DFT results

Pt1 S1 in P4_2/mmc by r²SCAN → electron effective mass 0.98 m_e
Al2 Cu1 Sb1 Se2 in Cmc2_1 by r²SCAN → electron effective mass 0.20 m_e
KAg2SbS4 in I-42m by r²SCAN → electron effective mass 0.28 m_e
Pb1 S4 Sb2 in R-3m by r2SCAN+rVV10 → electron effective mass 0.27 m_e
B1 Ba1 Bi1 S4 in C2/m by r²SCAN → electron effective mass 0.61 m_e
Nowotny–Juza LiZnN by r²SCAN → electron effective mass 0.16 m_e
sillenite-type Bi12TiO20 by r²SCAN → electron effective mass 0.72 m_e
N2 Ra2 Zn1 in I4/mmm by r2SCAN+rVV10, without spin-orbit coupling → electron effective mass 0.75 m_e